## Ag2AuZn5 in I4/mmm
DFT (r2SCAN) results
states at the Fermi level: 0.23 per eV per atom

## Ca6Cu2Al in Immm
DFT (r2SCAN) results
states at the Fermi level: 0.69 per eV per atom

## Cr3NiPt12 in P4/mmm
DFT (r2SCAN) results
states at the Fermi level: 1.23 per eV per atom

## NbFe2Ni8 in C2/m
DFT (r2SCAN) results
states at the Fermi level: 0.82 per eV per atom

## HfPd2Zn2 in C2/c
DFT (r2SCAN) results
states at the Fermi level: 0.35 per eV per atom

## SrRhIr in Imma
DFT (r2SCAN) results
states at the Fermi level: 0.93 per eV per atom

## Mg14BiSb in P-6m2
DFT (r2SCAN) results
states at the Fermi level: 0.33 per eV per atom

## Y3GaS in P21/m
r2SCAN+rVV10 results
states at the Fermi level: 0.49 per eV per atom

## AgCuO2 in C2/m
DFT (r2SCAN) results
states at the Fermi level: 0.15 per eV per atom

## NbReSi in Ima2
DFT (r2SCAN) results
states at the Fermi level: 0.43 per eV per atom

## Ba2PdBi3 in Pmm2
r2SCAN+rVV10 results
states at the Fermi level: 0.37 per eV per atom

## V4Mn2Fe3 in P-3m1
DFT (r2SCAN) results
states at the Fermi level: 0.46 per eV per atom